{"compound": "C10H10Br2O2", "space_group": "Cc", "method": "r2SCAN0", "theoretical energy band gap [eV]": 3.67}
{"compound": "Rb4ZrTiP4", "space_group": "I222", "method": "hybrid DFT (HSE06)", "density [g/cm^3]": 3.007, "average nearest-neighbour interatomic distance [Å]": 2.827, "a [Å]": 6.597, "lattice constant b [Å]": 7.472, "c-axis length [Å]": 13.55, "mean bond length between the P site and its 2 nearest neighbours [Å]": 2.458}
{"compound": "vanadium tetrafluoride", "space_group": "P2_1/c, No. 14", "system": "magnetic ordering: ferromagnetic", "method": "DFT (LDA)", "net magnetization [μ_B/atom]": 0.20}
{"compound": "K1 Np2 Te6", "space_group": "Immm, No. 71", "system": "biaxial ε_∥ = +3%, (001) plane", "method": "DFT (r2SCAN)", "DOS within ~0.2 eV of E_F [states/eV per atom]": 0.492, "spin polarisation of the electronic states near the Fermi level [%]": 99.85, "largest local spin magnetic moment μ_spin [Bohr magnetons]": 3.608, "strain energy [meV atom⁻¹]": 10.27, "average in-plane normal stress (+ tensile, − compressive) [GPa]": 1.518}
{"compound": "Ca2 Co4 Si3 Ta1", "space_group": "P-4m2, No. 115", "method": "hybrid DFT (HSE06)", "DOS within ~0.2 eV of E_F [states/eV per atom]": 0.464}
{"compound": "MgSn3S4", "space_group": "R-3m", "method": "SevenNet-l3i5 (machine-learned potential)", "ΔH_f [eV atom⁻¹]": -0.62}
{"compound": "La2CoIr3B4C2", "space_group": "C222", "method": "SevenNet-l3i5 (machine-learned potential)", "polycrystalline shear modulus in the Voigt-Reuss-Hill approximation [GPa]": 62.49, "aggregate Young's modulus Y (VRH) [GPa]": 170.9, "ν_H": 0.367, "longitudinal acoustic velocity (polycrystalline average) [km s⁻¹]": 5.326, "polycrystalline shear wave velocity [km s⁻¹]": 2.439, "Debye temperature from elastic constants [K]": 348.8}
{"compound": "Np1 Si3", "space_group": "P4/mmm, No. 123", "method": "DFT-PBEsol", "mean atomic volume [Å³/atom]": 15.6}
{"compound": "Mn1 Sn6", "space_group": "Cmcm, No. 63", "system": "at a pressure of 1 GPa", "method": "DFT-PBEsol", "DOS within ~0.4 eV of E_F [states/eV per atom]": 0.618, "spin polarisation of the electronic states near the Fermi level [%]": -14.89, "largest local spin magnetic moment μ_spin [Bohr magnetons]": 3.151}
{"compound": "CuInGe2O6", "space_group": "R3", "method": "DFT (r2SCAN)", "mean atomic volume [Å³/atom]": 10.8}
{"compound": "Co4 Pt1 Ti1", "space_group": "F-43m, No. 216", "system": "biaxial ε_∥ = -0.5%, (111) plane", "method": "OFR2", "remark": "doubtful", "net magnetization [μ_B/atom]": 0.93}
{"compound": "Br1 I1 Na2", "space_group": "Imma, No. 74", "method": "DFT-PBEsol", "mean atomic volume [Å³/atom]": 29.4}